First-principles data

r2SCAN+rVV10 gives the (001) surface of CdI2 (P42/nmc) an E_vac − E_VBM of 6.5 eV.
r2SCAN meta-GGA gives the (100) surface of CsPaO3 (Pm-3m) an E_vac − E_VBM of 4.2 eV.
r2SCAN+rVV10 gives a (101)-oriented ZnBa2AsN surface (P4/mmm) an E_vac − E_VBM of 2.4 eV.
r2SCAN+rVV10 gives the (110) surface of Ba2ZnN2 (I4/mmm) an E_vac − E_VBM of 2.7 eV.
r2SCAN meta-GGA gives a (01-12)-oriented CuPN2 surface (R-3m) an E_vac − E_VBM of 4.9 eV.
r2SCAN+rVV10 gives a (100)-oriented inverse perovskite Ba3SiO surface an E_vac − E_VBM of 1.8 eV.
r2SCAN meta-GGA predicts that the (001) face of thallium tin oxide Tl2Sn3O7 (P-1) has an E_vac − E_VBM of 5.7 eV.
r2SCAN+rVV10 gives a (10-10)-oriented hexagonal antiperovskite BiBa3N surface an E_vac − E_VBM of 3.3 eV.
r2SCAN+rVV10 predicts that the (110) face of lead hafnium oxide PbHfO4 (P-42_1m) has an E_vac − E_VBM of 7.4 eV.
r2SCAN+rVV10 gives a (100)-oriented ZrSeS surface (C2/m) an E_vac − E_VBM of 6.5 eV.
r2SCAN meta-GGA predicts that a (001)-oriented TaBaAsO5 surface (Pnma) has an E_vac − E_VBM of 5.9 eV.
r2SCAN+rVV10 gives a (01-12)-oriented delafossite CuLaO2 surface (R-3m) an E_vac − E_VBM of 4.2 eV.
r2SCAN+rVV10 gives the (0001) surface of ZrGe2N4 (R-3m) an E_vac − E_VBM of 6.7 eV.
r2SCAN+rVV10 gives the (10-10) surface of CsRb2BN2 (P63/mmc) an E_vac − E_VBM of 1.2 eV.
r2SCAN+rVV10 gives a (110)-oriented half-Heusler TiFeTe surface (nonmagnetic calculation) an E_vac − E_VBM of 3.9 eV.
r2SCAN+rVV10 predicts that the (112) surface of PbS2 (I4/mcm) has an E_vac − E_VBM of 4.3 eV.